First-principles data

B substituting for C in Ta3AlC2 (space group P63/mmc) (1 in 16) was studied in MACE-MPA-0 (machine-learned potential), where its energy of substitution equals 0.2 eV.

A Cd-for-In substitution (next to 1 As and 3 Sb) in AlAsIn2Sb2 (space group #156) (1 in 8) was studied in PET-OMat-S (machine-learned potential), where its energy of substitution equals 0.5 eV.

Within r²SCAN+rVV10, a B-for-Si substitution (4-fold site) in O4Se2Si3 (space group #5) (1 in 9) (remark: doubtful: it includes the strain energy of another functional's geometry) is found to have an energy of substitution of 2.2 eV.

Within DFT-PBE, Ag substituting for Cd in CdSiN2 (space group R3m) (1 in 7) is found to have an energy of substitution of 1.0 eV.

An Al-for-Si substitution (site 4 of 4) in C8Si5Zr3 (space group #81) (1 in 10) was studied in PET-OMat-S+D3(BJ) (machine-learned potential) (remark: doubtful: it relaxed to a cell whose proportions differ from the given one's by over 8%), where its energy of substitution equals 0.1 eV.

Within PET-MAD-S 1.6 (machine-learned potential), Au substituting for W in Mo7W (space group Im-3m) (1 in 4) is found to have an energy of substitution of 1.3 eV.

Within DFT-PBE, an Al-for-Si substitution (6-fold site) in ordered Sn0.25Si0.75O2 (space group #71) (1 in 12) is found to have an energy of substitution of 0.4 eV.

A Bi-for-Se substitution in 2H-tungsten diselenide (1 in 16) was studied in PBE+D3(BJ), where its energy of substitution equals 2.4 eV.